Simulation summary

FePd2Cu (P4/mmm)
functional: r2SCAN
a-axis lattice constant: 2.766 angstrom
cell length c: 7.066 angstrom
theoretical density: 10.20 g/cm^3
average distance from each atom to its closest neighbor: 2.633 angstrom
shortest center-to-vertex distance in the Cu coordination polyhedron: 2.631 angstrom
largest Cu–ligand distance in the first coordination shell: 2.766 angstrom

orthorhombic Hf2MoSi6 (C222, orthorhombic)
functional: HSE06
remark: doubtful: it includes the strain energy of another functional's geometry
ΔH_f: -0.49 eV/atom

rhombohedral LuInSe2 (R3m, rhombohedral)
functional: rVV10
lowest ω_opt(Γ) (< 0 if imaginary): 43.20 1/cm

tetragonal SrAu2GaSn (I-4m2, tetragonal)
functional: r2SCAN
ρ_0λ along c: 21.67 10⁻¹⁶ Ω m²